Compound  Case  Method  Remark  Result
the reaction SiH3CH3* → SiH2CH3* + H* on Co/Si-terminated CoSi(100) precovered with 3.2 Me-amd per nm²  1.56 nm² cell, Me-amd: N,N'-dimethylacetamidinate  harmonic transition-state theory on r2SCAN+rVV10//rev-vdW-DF2  the same calculation in rev-vdW-DF2 missed its lab check on clean surfaces' barriers; the layer rearranges into a lower form than its reference; the layer has a lower arrangement that the search missed; the slab's lower magnetic state isn't used  log10 of the site-normalized backward rate constant in s⁻¹ at unit coverages, 300 °C 5.8
reaction HI* → H* + I* on Si-terminated MnP-type RhSi(011) (axes b < a < c) precovered with 8.8 I per nm²  1.58 nm² cell  harmonic transition-state theory on r2SCAN+rVV10//rev-vdW-DF2  the same calculation in rev-vdW-DF2 missed its lab check on clean surfaces' barriers; the layer rearranges into a higher form than its reference, and a lower one may exist; the barrier may be too high, as the path starts above the reactants' lowest state; the barrier may be too low, as DFT didn't follow the whole path  log10 of the site-normalized backward rate constant in s⁻¹ at unit coverages, 300 °C 4.5
SiH3SiHSiH3(ads) → SiH3SiH(ads) + SiH3(ads) on NiSi(010) (Ni–Si termination, axis order b < a < c)  -  harmonic transition-state theory on r2SCAN+rVV10//rev-vdW-DF2  the same calculation in rev-vdW-DF2 missed its lab check on barriers; a pose with a barely broken bond is lower; the surface itself rearranges  log10 of the site-normalized backward rate constant in s⁻¹ at unit coverages, 300 °C 5.3
Ru(cyclo[CH2CHCHCHCHCH])(a) → Ru(a) + cyclo[CH2CHCHCHCHCH](a) on the Ru(10-15) facet precovered by O at 11.8 per nm²  1.35 nm² cell  harmonic transition-state theory on r2SCAN+rVV10//rev-vdW-DF2  the same calculation in rev-vdW-DF2 missed its lab check on clean surfaces' barriers; the layer rearranges into a higher form than its reference, and a lower one may exist; an adsorbed state may be short-lived; the barrier may be too high, as the path starts above the reactants' lowest state; the search may have missed a lower arrangement of the layer; a lower path may have been missed; only an estimate, as no saddle converged  log10 of the site-normalized backward rate constant in s⁻¹ at unit coverages, 300 °C 1.4
reaction Ru(tmm)(CO)3* → Ru(CO)3* + tmm* on Al/Ru-terminated RuAl(110)  tmm: trimethylenemethane  harmonic transition-state theory on RPBE//rev-vdW-DF2  DFT didn't follow the whole path  log10 of the site-normalized backward rate constant in s⁻¹ at unit coverages, 300 °C 2.6; log10 of the reactive uptake coefficient per gas-surface collision at T = 300 °C -0.8
surface reaction CH3CH2OH_ads → CH3CHOH_ads + H_ads on Mo(110) with 2.7 × 10¹⁴ cm⁻² of preadsorbed CH2CHCH2  1.12 nm² cell  harmonic transition-state theory on RPBE//rev-vdW-DF2  -  log10 of the site-normalized backward rate constant in s⁻¹ at unit coverages, 300 °C 5.6
dissociation of adsorbed AlH(CH3)2 into adsorbed Al(CH3)2 and H on CH3-precovered Al/Ni-terminated NiAl(110) (7.5 CH3/nm²)  0.94 nm² cell  harmonic transition-state theory on rev-vdW-DF2  this method missed its lab check on clean surfaces' barriers; the layer rearranges into a higher form than its reference, and a lower one may exist; an adsorbed state may be short-lived; the layer rearranges into a lower form than its reference; the layer has a lower arrangement that the search missed; counts from the reactant's rearranged layer; the top may be too high, as its layer is in a higher form than the reactant's  log10 of the site-normalized backward rate constant in s⁻¹ at unit coverages, 300 °C 9.1
the reaction SiClF3* → SiF3* + Cl* on Si-terminated tetragonal WSi2(112) precovered with 9.6 F per nm²  1.24 nm² cell  harmonic transition-state theory on r2SCAN+rVV10//rev-vdW-DF2  the same calculation in rev-vdW-DF2 missed its lab check on clean surfaces' barriers; the surface itself rearranges; the layer rearranges into a higher form than its reference, and a lower one may exist; an adsorbed state may be short-lived; the barrier may be too high, as the path starts above the reactants' lowest state; may include a further rebuilding of the surface  log10 of the site-normalized backward rate constant in s⁻¹ at unit coverages, 300 °C -3.9
splitting of surface-bound SiH3Cl into surface-bound SiH2Cl and one hydrogen adatom on the Si termination of C54-TiSi2(111) precovered with N(CH3)2 at an areal density of 3.7 nm⁻²  1.36 nm² cell  harmonic transition-state theory on RPBE//rev-vdW-DF2  the layer rearranges into a higher form than its reference, and a lower one may exist; no saddle, as the path falls straight to the products  log10 of the site-normalized backward rate constant in s⁻¹ at unit coverages, 300 °C 6.4
PtF6* + Si* → PtF5* + SiF* on Pt(111)  -  harmonic transition-state theory on r2SCAN+rVV10//rev-vdW-DF2  the same calculation in rev-vdW-DF2 missed its lab check on barriers; the saddle is only one stage's, and another may be higher; DFT didn't follow the whole path  log10 of the site-normalized backward rate constant in s⁻¹ at unit coverages, 300 °C -13.5
the reaction NH* → H* + N* on Al/Cu-terminated θ-CuAl2(101)  -  harmonic transition-state theory on optB88-vdW//rev-vdW-DF2  the same calculation in rev-vdW-DF2 missed its lab check on barriers; the surface itself rearranges  log10 of the site-normalized backward rate constant in s⁻¹ at unit coverages, 300 °C 1.5
surface reaction Si3H8* → SiH3SiH2* + SiH3* over Si-terminated tetragonal MoSi2(112) pre-covered by 8.1 Cl atoms per square nanometre  1.24 nm² cell  harmonic transition-state theory on r2SCAN+rVV10//rev-vdW-DF2  the same calculation in rev-vdW-DF2 missed its lab check on clean surfaces' barriers; the surface itself rearranges; the layer rearranges into a higher form than its reference, and a lower one may exist; the layer has a lower arrangement that the search missed; may include a further rebuilding of the surface; DFT didn't follow the whole path  log10 of the site-normalized backward rate constant in s⁻¹ at unit coverages, 300 °C -4.4
CH3CH2CH3* → CH3CHCH3* + H* on η2-CuAl(001) (Al/Cu-terminated, axis convention b < c < a)  -  harmonic transition-state theory on RPBE//rev-vdW-DF2  -  log10 of the site-normalized backward rate constant in s⁻¹ at unit coverages, 300 °C 1.6; log10 of the reactive uptake coefficient per gas-surface collision at T = 300 °C -17.1
surface reaction HCHO_ads → CH2_ads + O_ads on Ir(111) with 2.9 × 10¹⁴ cm⁻² of preadsorbed PF3  1.03 nm² cell  harmonic transition-state theory on r2SCAN+rVV10//rev-vdW-DF2  the same calculation in rev-vdW-DF2 missed its lab check on clean surfaces' barriers; an adsorbed state may be short-lived  log10 of the site-normalized backward rate constant in s⁻¹ at unit coverages, 300 °C 2.3
the reaction Si3H8* → SiH3SiH2SiH2* + H* on Si-terminated NbSi2(10-12) precovered with 7.8 CH3O per nm²  1.53 nm² cell  harmonic transition-state theory on r2SCAN+rVV10//rev-vdW-DF2  the same calculation in rev-vdW-DF2 missed its lab check on clean surfaces' barriers; the surface itself rearranges; the layer rearranges into a higher form than its reference, and a lower one may exist; the barrier may be too high, as the path starts above the reactants' lowest state  log10 of the site-normalized backward rate constant in s⁻¹ at unit coverages, 300 °C -1.6
reaction H2O* + O* → 2 OH* on Si-terminated Mo3Si(110) precovered with 11.8 O per nm²  1.35 nm² cell  harmonic transition-state theory on rev-vdW-DF2  this method missed its lab check on clean surfaces' barriers; the surface itself rearranges; the layer has a lower arrangement that the search missed; the layer rearranges into a higher form than its reference, and a lower one may exist  log10 of the site-normalized backward rate constant in s⁻¹ at unit coverages, 300 °C 3.6